{"formula": "clean GaAs(110) surface", "case": "reaction Si2H6(g) → SiH3* + SiH3* (dissociative adsorption; SiH3 goes to the Ga atom and SiH3 to the As atom) at two top atoms that face each other across a trough (bare Ga and bare As), cell cross-section 1.35 nm² parallel to the surface", "xc": "r2SCAN+rVV10", "Bader charge of the reacting Ga atom at the transition state [e]": 0.79, "Bader charge of the reacting As atom at the transition state [e]": -0.95}
{"formula": "clean In0.5Ga0.5As(110) surface", "case": "etch step *AsH2 + *AsH → *As + AsH3(g) (AsH3 forming from AsH2 and a neighbouring AsH; once the site has reacted with 3 HBr), computational cell spanning 1.46 nm² in the surface plane", "xc": "r2SCAN+rVV10", "remark": "the alloy is an ordered stand-in; charges from the smooth valence density", "Bader charge of the reacting Ga atom at the transition state [e]": 0.73, "Bader charge of the reacting In atom at the transition state [e]": 0.99, "Bader charge of the reacting H atom at the transition state [e]": -0.06}